Computed values

- the reaction CH3CCH* → CH3CC* + H* on Si-terminated NiSi2(111): rev-vdW-DF2 (remark: this method missed its lab check) barrier height from the adsorbed reactant to the transition state 1.43 eV, transition-state energy referenced to the vapor-phase reactant -0.37 eV
- ruthenium monoaluminide (Pm-3m), step (edge ∥ [011]) on the (100) surface (Al termination), unreconstructed, one layer high, from the vicinal (5 -1 1) surface with terraces 10.5 Å wide, second lowest-energy edge termination in PBEsol at midway chemical potentials, whose least coordinated atom is Al with 4 neighbours, with 1 more Al atom per period than the crystal and its terraces would have, for the Al atom with 8 neighbours within 3.09 Å: PBEsol outward displacement from the bulk position normal to the vicinal surface -0.22 Å, average bond length change relative to bulk -2.7 %
- gas-phase dissociative electron attachment e⁻ + ZnMe → Zn + CH3⁻: CCSD(T)//ωB97X-D3(BJ) (remark: not checked against measurements) thermochemical threshold E$_{th}$(0 K) 0.61 eV
- Al(CH$_{2}$CHCH$_{2}$)(N(CH$_{3}$)$_{2}$) adsorbed on Al/Co-terminated CoAl(110): rev-vdW-DF2 net Bader charge of the adsorbate -0.10 e, change in work function due to adsorption of one adsorbate per 0.91 nm² -1.22 eV, maximum harmonic vibrational wavenumber of the adsorbate 2979 1/cm
- O/h-BN (one atom on a free-standing monolayer with a single B vacancy), at the transition state for passing through: r2SCAN+rVV10 (remark: a lower path may be missing) distance from the centre plane of the sheet 0.08 Å, Bader charge q on the O atom -0.38 e, magnetic moment in the PAW sphere of O 0.05 μB, nearest-neighbour O(guest)–N(sheet) separation 1.44 Å, maximum displacement d$_{max}$ of any atom in the sheet 1.12 Å, sheet distortion energy ΔE$_{dist}$ 0.51 eV
- Nb(CH$_{3}$)$_{3}$Cl$_{2}$* → Nb(CH$_{3}$)$_{2}$Cl$_{2}$* + CH$_{3}$* on Si-terminated NbSi$_{2}$(10-12): RPBE//rev-vdW-DF2 transition-state energy referenced to the vapor-phase reactant 0.56 eV
- alpha-quartz silicon dioxide (P3$_{2}$21), O$_{\mathrm{i}}$ defect, net spin 1 μB at charge -1 and 0 μB at charge -2, in a metastable form at charge -1: HSE06 (remark: such values missed their lab check) free-to-bound emission linewidth at 0 K (electron capture in charge state -1) 0.72 eV, full width at half maximum of the emission band at 0 K for hole capture at charge -2 0.64 eV
- beta-trisilicon tetranitride, V$_{\mathrm{Si}}$-O$_{\mathrm{i}}$ pair, charge +3, spin 1/2, about C1 symmetry, nucleus: N with 1 O at 1.41 Å and 2 Si at 1.72 to 1.74 Å, 2.26 Å from the atom with the most spin: PBEsol on HSE06 geometries ¹⁴N Fermi contact hyperfine constant 6.33 MHz, b(¹⁴N) in A∥ = a + 2b 1.22 MHz, quadrupolar coupling constant C$_{Q}$ for nitrogen-14 7.38 MHz, spin-up minus spin-down electron count in the atom's Voronoi cell 0.016 electrons
- amorphous AlF3, reaction AlCl* + F* + HCl(g) → AlCl2* + HF(g) at a top Al atom (originally bonded to 5 F), 1.39 nm² cell: HSE06-D3(BJ)//r2SCAN+rVV10 (remark: not checked against measurements; one site of one small amorphous model) reaction energy of the ligand's uptake 0.33 eV
- gaseous CHFClBr, name: bromochlorofluoromethane: r2SCAN-D4//ωB97X-D3(BJ) (remark: not checked against measurements) adiabatic electron affinity (anion is a weakly bound complex of fragments) 1.21 eV
- amorphous ternary oxide containing indium and zinc in a mole ratio of 1 to 1, O atom (bonded to 4 In at 2.15 to 2.45 Å), defect-free, quenched sample 2: LAK on r2SCAN geometries (remark: such values missed their lab check; a learned potential made the glass) ¹⁷O C_Q 1.60 MHz
- [Fe(C$_{2}$H$_{4}$NO$_{2}$)(H$_{2}$O)$_{4}$]²⁺(aq), octahedral, sextet, ligand bound by 1 O on N and 1 carbonyl O, protonated at amide N; ligand, in any protonation state: acetohydroxamate: ωB97M-V/SMD//B3LYP-D4 with no outer waters E(HOMO) -9.511 eV, LUMO eigenvalue (state may have diffuse character) -2.050 eV, ΔE$_{solv}$ (continuum model) -867.5 kJ/mol, molecular dipole moment referenced to the center of mass 6.16 D
- beryllium–manganese neutral-atom pair in isolation, lowest electronic state found, relative to the separate atoms: scalar-relativistic Hartree-Fock (remark: not checked against measurements) interatomic potential at 0.1 Å 7337.2 eV, interatomic potential at 0.125 Å 5151.9 eV, interatomic potential at 0.15 Å 3796.5 eV, interatomic potential at 0.2 Å 2229.9 eV, interatomic potential at 0.25 Å 1390.8 eV, interatomic potential at 0.3 Å 909.7 eV
- slab model of the monoclinic ZrO$_{2}$ (010) surface (P21/c, free-standing, 6 cation layers), with 1 × (O replaced by NH) on each face per 27 Å² cell: r2SCAN+rVV10 (remark: not checked against measurements) cation layer 1–2 spacing change vs. bulk (layer 1 at surface, avg. of both sides) -8.4 %, cation layer 2–3 spacing change vs. bulk (layer 1 at surface, avg. of both sides) 1.7 %, cation layer 3–4 spacing change vs. bulk (layer 1 at surface, avg. of both sides) -0.7 %
- Zr(N(CH3)2)Cp adsorbed on Si-terminated ZrSi2(021) (axes c < a < b): rev-vdW-DF2 C–C bond distance in the adsorbate 1.42 Å
- substrate-free HfO$_{2}$ film 8 cation layers thick, cut parallel to the (110) plane of the tetragonal P42/nmc crystal, indexed on a 3.6 × 3.6 × 5.2 Å cell, with 2 × (O replaced by 2 F) on each face per 26 Å² cell: HSE06 on r2SCAN+rVV10 geometries (remark: not checked against measurements; it may have no barrier to the lower form; only metastable; the k-mesh can miss a band edge) ionisation energy on the higher-vacuum-level side 8.79 eV, ionization energy (IE) on the side with the lower vacuum energy 8.75 eV, electron affinity (E$_{vac}$ − E$_{C}$), higher-E$_{vac}$ face 2.62 eV, lower-vacuum-level-side electron affinity 2.59 eV, calculated E$_{g}$ (counting any surface states) 6.17 eV